[HISS] interstitial O in amorphous InGaZnO4, at a site where it rests at charge 0 as a peroxide ion, with O bonded to Ga at 1.95 Å, In at 2.29 Å, and O bonded to Ga at 1.90 Å, Zn at 1.97 Å, Fermi level at the conduction band minimum, against ½O2 (remark: a learned potential made the glass; not checked against measurements, and a related check on crystals missed; a single hole may be bound too weakly; one site in one model): formation energy (charge -1) = 0.15 eV
[RPBE//rev-vdW-DF2] Mo(CO) adsorbed on the Mo (111) facet (remark: the same calculation in rev-vdW-DF2 missed its lab check): formation energy (against Mo(s), CH4(g), H2O(g) and H2(g)) = 1.70 eV
[HSE06 hybrid DFT] N_O defect in a-Ga-Zn-O (Ga/Zn = 2/1), O site, pre-defect bonds to Ga of 1.86/1.92/2.02 Å, E_F = E_C, vs. ½N₂ and ½O₂ (remark: a learned potential made the glass; not checked against measurements, and a related check on crystals missed; a single hole may be bound too weakly; one site in one model): formation energy (charge 0) = 4.62 eV
[HSE06 (relaxed in HSE06)] O₂ molecule at an interstitial site in amorphous InGaZnO with an In:Ga:Zn ratio of 5:1:3, referenced to O₂ gas with the Fermi level at the bottom of the conduction band, in the configuration beside a void that for defect charge 0 is triplet O₂, one oxygen atom bonded to no metal and the other to indium at 2.59 Å (remark: a learned potential made the glass; not checked against measurements, and a related check on crystals missed; without dispersion; one site in one model): formation energy (charge 0) = 0.64 eV, formation energy (charge -1) = 0.18 eV
[RPBE//rev-vdW-DF2] OSiO adsorbed on the Ru (0001) facet (remark: the same calculation in rev-vdW-DF2 missed its lab check): formation energy (against H2O(g), SiH4(g) and H2(g)) = -0.92 eV
[HISS] nitrogen-on-oxygen substitutional defect in amorphous indium-gallium-zinc oxide (In:Ga:Zn molar ratio of 1:4:1), O site, d(O–Ga) = 1.83, 1.87 Å and d(O–In) = 2.25 Å in the pristine structure, E_F = E_CBM, chemical potentials from ½N₂ and ½O₂ (remark: a learned potential made the glass; not checked against measurements, and a related check on crystals missed; a single hole may be bound too weakly; one site in one model): formation energy (charge 0) = 4.67 eV
[RPBE//rev-vdW-DF2] CCN on Si-terminated NbSi₂(101̄2) (remark: the same calculation in rev-vdW-DF2 missed its lab check; the surface itself rearranges): formation energy (against CH4(g), NH3(g) and H2(g)) = 4.04 eV
[r2SCAN+rVV10//rev-vdW-DF2] Mo(HBr)(NH₂)Br₃(ads) on β-Mo₂N(001) (Mo/N-term.) (remark: the same calculation in rev-vdW-DF2 missed its lab check; may include the slab's own magnetism; some starts fell apart, so it may be short-lived): formation energy (against Mo(s), HBr(g), NH3(g) and H2(g)) = -7.46 eV
[rev-vdW-DF2] Rh(111) with adsorbed AlH(N(CH₃)₃) (remark: this method missed its lab check): formation energy (against Al(s), CH4(g), NH3(g) and H2(g)) = -0.54 eV
[rev-vdW-DF2] Pt(CH₂CHCH) adsorbed on the Pt (111) facet (remark: this method missed its lab check): formation energy (against Pt(s), CH4(g) and H2(g)) = 3.15 eV
[rev-vdW-DF2] SiH₃SiHSiH₃ adsorbed on the (010) surface of NiSi with mixed Ni/Si termination (lattice parameters b < a < c) (remark: this method missed its lab check; the surface itself rearranges; a bond is so stretched that an adsorbate may be little more than its pieces; some starts fell apart, so it may be short-lived): formation energy (against SiH4(g) and H2(g)) = -1.92 eV
[rev-vdW-DF2] AlH₂/NiAl(110) with mixed Al/Ni termination (remark: this method missed its lab check): formation energy (against Al(s) and H2(g)) = -0.63 eV
[r2SCAN+rVV10//rev-vdW-DF2] OCHNCHC(O)O adsorbed on the Cu (111) facet (remark: the same calculation in rev-vdW-DF2 missed its lab check): formation energy (against H2O(g), CH4(g), NH3(g) and H2(g)) = 5.84 eV
[r2SCAN+rVV10//rev-vdW-DF2] CHCHCHCHCH/TiN(100) with mixed N/Ti termination (remark: the same calculation in rev-vdW-DF2 missed its lab check): formation energy (against CH4(g) and H2(g)) = 7.41 eV
[RPBE//rev-vdW-DF2] Al(N(CH3)2)(acac) adsorbed on Al-terminated RuAl(100), acac: acetylacetonate (remark: the same calculation in rev-vdW-DF2 missed its lab check): formation energy (against Al(s), CH4(g), H2O(g), NH3(g) and H2(g)) = 5.85 eV
[HSE06 hybrid DFT] interstitial H near the interface of SiO2 on the polar faces of GaN, 2.4 Å into the amorphous SiO2 from interface 2, the N face, (000-1), of GaN against SiO2, bonded to 1 O at charge +1, bonded to 1 Ga at charge -1, Fermi level at the VBM of GaN, against H2 molecules (remark: one site in one model; its depth differs with its charge; not checked against measurements): formation energy (charge -1) = 3.63 eV